formula & case & method & remark & result \\
\hline
CH3CH(CH3)O adsorbed on Ni(111) & - & rev-vdW-DF2 & this method missed its lab check & ΔE_form with CH4, H2O and H2 gases as the energy reference 1.27 eV \\
F dopant at the O site of amorphous Ga-Zn-O with cation ratio Ga:Zn = 1:2 & former O site (4 × Zn, originally 1.90, 1.92, 1.95, 2.04 Å), EF at CB edge, vs. 1/2 F2 and 1/2 O2 & HSE06 (relaxed in HSE06) & a learned potential made the glass; not checked against measurements; one site in one model & E_form, charge state +1 -0.59 eV \\